an O vacancy with added NH near the interface of orthorhombic Hf0.5Zr0.5O2(100) on amorphous Al2O3, 0.7 Å into the amorphous Al2O3 from interface 1 by r²SCAN (remark: one site in one model; this method missed its lab check) => N-H bond length (charge state 0) 1.020 Å, harmonic N-H stretch wavenumber (charge state 0) 3410 cm-1, anharmonic N-H stretch wavenumber (charge state 0) 3246 cm-1, harmonic N-D stretch wavenumber (charge state 0) 2491 cm-1, anharmonic N-D stretch wavenumber (charge state 0) 2403 cm-1
V_O with NH added, near the amorphous HfO2/amorphous Al2O3 interface, 0.1 Å from interface 1 on the amorphous Al2O3 side by r²SCAN (remark: one site in one model; this method missed its lab check) => N-H bond length (charge state 0) 1.029 Å, harmonic N-H stretch wavenumber (charge state 0) 3330 cm-1, anharmonic N-H stretch wavenumber (charge state 0) 3180 cm-1, harmonic N-D stretch wavenumber (charge state 0) 2433 cm-1, anharmonic N-D stretch wavenumber (charge state 0) 2352 cm-1
N on Si's site with added H near the interface of SiO2 on Si0.75Ge0.25(001) strained to Si, 2.4 angstroms inside the Si0.75Ge0.25 from interface 1 by r²SCAN (remark: one site in one model; this method missed its lab check) => N-H bond length (charge state 0) 1.020 Å, harmonic N-H stretch wavenumber (charge state 0) 3262 cm-1, anharmonic N-H stretch wavenumber (charge state 0) 2988 cm-1, harmonic N-D stretch wavenumber (charge state 0) 2384 cm-1, anharmonic N-D stretch wavenumber (charge state 0) 2240 cm-1